hydroxylated monoclinic ZrO2(-111), with 4.5 bridging OH per nm², reaction O-H* + Hf(NMe2)4 → O-Hf(NMe2)3* + HNMe2 (Hf(NMe2)4 = tetrakis(dimethylamido)hafnium) at a full inhibitor layer of trimethoxy(propyl)silane (bound by Si(nPr)(OMe)3 + H* → SiC5H13O2* + CH4O; 2.3 per nm²), less one molecule per cell,, 1.33 nm² cell / ωB97M-V//r²SCAN+rVV10 (remark: not checked against measurements) / apparent activation energy relative to the separated reactants -2.47 eV / activation energy E<sub>a</sub> referenced to the adsorbed state 0.35 eV / change in transition-state energy due to the inhibitor (inhibited − uninhibited, most favorable site on each) 0.17 eV / ΔE<sub>rxn</sub> (separated reactants → adsorbed products) -3.35 eV / reaction energy from the separated reactants to the separated products -3.29 eV